First-principles data

Q: What does GGA-PBEsol give for the band of the S-H stretch of SH bonded to Hf (one mode per cell) at the reacting site after the step O-HfBr3* + H2S → O-HfBr2(SH)* + HBr (earlier: HfBr4 binds at O-H and loses Br as HBr) on α-cristobalite SiO2(101) with 4.9 single silanols per nm² (1.6 nm² cell) (remark: the product may have lower forms)?
A: The mean length of the stretching bonds is 1.359 Å.

Task: estimate the GGA-PBEsol result for the band of the Ge-B stretch of BH2 bonded to Ge and Si (mixed with the Si-B stretch of BH2 bonded to Ge and Si; one mode per cell) at the reacting site after the step B2H6(g) → BH3* + BH3(g) (at the two atoms of one dimer (bare Si and bare Ge)) on Si(001)-(2×1):H surface (termination intact outside the sites involved) (2.4 nm² surface cell) (remark: the product may have lower forms).
Answer: mean length of the stretching bonds 2.110 Å

Task: estimate the GGA-PBEsol result for the band of the Mo-Cl stretch of Cl bonded to Mo (one mode per cell) at the reacting site after the step MoO2Cl2 → MoO2Cl* + Cl* on adsorbate-free Co(0001) (0.8 nm² surface cell) (remark: the product may have lower forms).
Answer: mean length of the stretching bonds 2.258 Å

Task: estimate the GGA-PBEsol result for the band of the Ga-O stretch of O bonded to Ga, In and Zn (mixed with the Zn-O stretch of O bonded to two Ga and two Zn; one mode per cell) at the reacting site before the step O-H* + O-ZnEt* → (O)2Zn* + C2H6 (earlier: ZnEt2 binds at O-H and loses Et as C2H6) on amorphous InGaZnO<sub>4</sub> surface carrying 6.9 × 10¹⁴ OH/cm² (1.2 nm² surface cell) (remark: one small patch, and a learned potential made the glass).
Answer: mean length of the stretching bonds 1.902 Å

Task: estimate the GGA-PBEsol result for the band of the O-H stretch of weakly hydrogen-bonded OH bonded to three La (2 modes per cell) at the reacting site after the step O-H* + MoO2Cl2 → O-MoO2Cl* + HCl on hydroxylated (0001) surface of hexagonal La<sub>2</sub>O<sub>3</sub> with 10.0 OH groups per square nanometer (1.2 nm² surface cell) (remark: one of several forms of this termination; the product may have lower forms).
Answer: mean length of the stretching bonds 0.976 Å

Task: estimate the GGA-PBEsol result for the band of the Al-O stretch of OH bonded to Al and Hf (mixed with the rock of CH2 bonded to Al and C; one mode per cell) at the reacting site after the step O-H* + AlEt3 → O-AlEt2* + C2H6 on hydroxylated monoclinic HfO2(-111), with 2.3 terminal OH and 2.3 bridging OH per nm² (1.3 nm² cell) (remark: the product may have lower forms).
Answer: mean length of the stretching bonds 1.852 Å

Task: estimate the GGA-PBEsol result for the band of the antisymmetric Hf-O stretch of OH bonded to Hf (the lower in wavenumber of 2 such; one mode per cell) at the reacting site before the step O-H* + O-Hf(OH)3* → (O)2Hf(OH)2* + H2O (earlier: HfCl4 binds at O-H and loses Cl as HCl, then H2O replaces the grafted group's Cl with OH, releasing HCl (three times)) on hydroxylated α-Al2O3(0001), with 15.3 bridging OH per nm² (1.4 nm² cell).
Answer: mean length of the stretching bonds 2.027 Å

Q: What does r2SCAN+rVV10 give for the band of the symmetric Rh-C stretch of CH3 bonded to two Rh (one mode per cell) at the reacting site after the step OMe* → O* + CH3* (earlier: OMe is adsorbed alone) on adsorbate-free Rh(111) (1.0 nm² surface cell) (remark: the product may have lower forms)?
A: The mean length of the stretching bonds is 2.133 Å and the Cartesian force constant between the bond's two atoms (along the bond) is 5.3 eV/Å².